Simulation summary

Sr2MgZnP2F2 in P-4m2, 1 + 1 superlattice by r2SCAN => atomic volume 18.9 Å^3/atom
As1 P1 Ru3 in P3m1, no. 156, superlattice period 3 + 3 by LDA => atomic volume 14.0 Å^3/atom
Al1 Ga1 Pt2 Rh1 in Cmmm, no. 65, superlattice period 1 + 1 by MGGAC (remark: doubtful: the k-mesh, or the interpolation on it, may be too coarse) => DOS near EF (about ±0.4 eV) 0.259 states/eV per atom
In1 Ni4 Sb1 in F4̄3m, no. 216 by r2SCAN => atomic volume 13.8 Å^3/atom
Mo1 Pt2 in Immm, no. 71 by PBEsol => formation energy -0.39 eV atom⁻¹
rutile GeO₂ by sX-LDA => calculated energy band gap 3.61 eV; vs experiment: band gap = 4.68 eV (rutile)
Hf1 O4 Ta1 in P2/m, no. 10 by r²SCAN+D3(BJ) => unit-cell edge length a 4.330 Å, lattice parameter b 3.176 Å, c lattice constant 5.536 Å, D_calc 9.239 g cm⁻³, mean nearest-neighbour distance 2.065 Å, conventional unit cell angle β 90.92 degrees
L12 TiPt3 in Pm-3m by r2SCAN => D_calc 17.44 g cm⁻³, mean nearest-neighbour distance 2.772 Å, unit-cell edge length a 3.921 Å, mean interatomic distance between platinum and its 12 nearest neighbouring atoms 2.772 Å; vs experiment: a = 3.898 Å (L1_2, 298 K)
Ag1 Ba2 Ir1 S4 in Amm2, no. 38, superlattice period 2 + 2 by TM => calculated energy band gap 0.00 eV
Al1 Ga1 Np1 in P6/mmm, no. 191, superlattice period 2 + 2 by HSE12s => magnetic moment 1.33 Bohr magnetons per atom
Al2AsP in P-3m1, 2 + 2 superlattice by PBEsol => bulk modulus K 100 GPa
tetragonal scheelite BiVO₄ by HSE06 => unit-cell edge length a 5.115 Å, c lattice constant 11.63 Å, D_calc 7.073 g cm⁻³, mean nearest-neighbour distance 1.833 Å, mean interatomic distance between vanadium and its 4 nearest neighbouring atoms 1.714 Å; vs experiment: a = 5.147, c = 11.722 Å (tetragonal scheelite type); BiVO4 (pucherite, Pbcn): density = 6.63 g/cm³ (calculated from unit cell, X-ray)
Co1 Cr6 Rh1 in P4̄m2, no. 115, superlattice period 2 + 2 by PBEsol+DMFT => highest long-lived on-site d-electron moment in the paramagnetic (PM) phase 0.654 μ_B, highest instantaneous on-site magnetic moment of the d electrons 2.147 μ_B, mass enhancement m*/m 1.551
Ag1 Au1 La2 O4 in P2, no. 3, superlattice period 2 + 2 by HSE06 => calculated energy band gap 2.79 eV
Mg1 S2 Zn1 in P3m1, no. 156, superlattice period 3 + 3 by r2SCAN => reciprocal of the direction-averaged inverse hole effective mass 0.644 m0, Voigt–Reuss–Hill shear modulus 26.11 GPa, E_VRH 69.42 GPa, Poisson's ratio (Hill) 0.329, longitudinal wave velocity of the polycrystalline aggregate 5.823 km s⁻¹, aggregate shear-wave velocity VS 2.938 km s⁻¹
Sn1 Zr3 in P6₃/mmc, no. 194 by PBEsol (remark: doubtful: two programs disagree under PBEsol) => k at 589 nm 3.235
Ti2Tc2NiPdAl2 in P-4m2, 1 + 1 superlattice by PBEsol (remark: doubtful: the average over energy may be far from the value at the Fermi level itself, and can even change the other way) => DOS near EF (about ±0.4 eV) 0.369 states/eV per atom
zinc-blende GaN in F-43m by MN12-L => calculated energy band gap 1.99 eV; vs experiment: band gap = 3.3 eV (cubic)
Sr2AlInBi4 in P4/mmm, 1 + 1 superlattice by mTASK (remark: doubtful: the k-mesh, or the interpolation on it, may be too coarse) => DOS near EF (about ±0.4 eV) 0.424 states/eV per atom
Ga2 K2 O2 S1 Te1 in Pmm2, no. 25, superlattice period 2 + 2 by PBEsol => atomic volume 22.7 Å^3/atom
Mn1 Rh2 V1 in P4/mmm, no. 123, superlattice period 4 + 4 by PBEsol (remark: doubtful) => DOS near EF (about ±0.4 eV) 1.217 states/eV per atom, maximum local spin moment 3.013 μ_B
Ba1 N4 Sn2 Sr1 in P222₁, no. 17, superlattice period 2 + 2 by HSE06 => atomic volume 17.7 Å^3/atom
TiRhNi4 in F-43m by optB88-vdW => DOS near EF (about ±0.4 eV) 1.472 states/eV per atom
Gd2Ni2SnGe in P-6m2, 1 + 1 superlattice by PET-OMat-S (machine-learned potential) => Debye characteristic temperature from elastic data 232.6 K
S2 Sn1 Zn1, free-standing 2D crystal, double layer, 180° relative rotation, S facing a hollow of the other layer by LDA (remark: doubtful) => work function Φ 3.64 eV
Br1 I1 O4 Sr2 Y2 in P4mm, no. 99, superlattice period 2 + 2 by HSE06 => formation energy -2.98 eV atom⁻¹
Ag1 As2 Cu1 O2 Th2 in P4̄m2, no. 115 by SevenNet-l3i5 (machine-learned potential) => atomic volume 17.7 Å^3/atom
Ba2 Mo1 O8 W1 in P2/c, no. 13, superlattice period 2 + 2 by HSE06 => calculated energy band gap 5.55 eV
C2 Ta1 Zr1 in R3̄m, no. 166, superlattice period 1 + 1 by rev-vdW-DF2 => atomic volume 11.9 Å^3/atom
Cr4AsP in P4/nmm, 2 + 2 superlattice by PET-OMat-S (machine-learned potential) (remark: not the ground state) => formation energy 0.06 eV atom⁻¹
Al3 Hf4 In3 Os2 in P6̄m2, no. 187, superlattice period 1 + 1 by PBEsol => Debye characteristic temperature from elastic data 334.0 K
Sr3Pb3Sn2O2 in R-3m, 1 + 1 superlattice by PBEsol => Debye characteristic temperature from elastic data 214.9 K